BPSG with an atomic ratio B:P:Si = 3:2:14 (modeled as Si28B6P4O75), reaction B-O + HCl → B-Cl + H-O of one molecule with one B-O bond, unreacted molecule beside a typical bond of length 1.36 Å, where the B under attack has 3 O neighbors and the departing O has 1 B and 1 Si, at 137° to the bond by r²SCAN+rVV10 (remark: the glass is a bond-switching model) → interatomic distance from the attacked B center to the leaving-group O 1.35 angstrom, B(attacked)–Cl(molecule) distance 3.60 angstrom, d(Cl_molecule–H_transferred) 1.30 angstrom, separation between the departing oxygen and the hydrogen being transferred 3.56 angstrom